vacant O site in amorphous InGaZnO4 (3 K/ps quench), 168-atom sample no. 5
functional: HISS
remark: a learned potential made the glass; not checked against measurements
long-range migration barrier from the lowest-energy site, charge state +2: 1.52 eV

H at an interstitial site in amorphous Ga-Zn oxide (Ga:Zn = 1:5 at. ratio), 150-atom sample no. 4
functional: HISS
remark: a learned potential made the glass; the activation energy is too high, to judge by measurements
long-range migration barrier from the lowest-energy site, charge state +1: 1.09 eV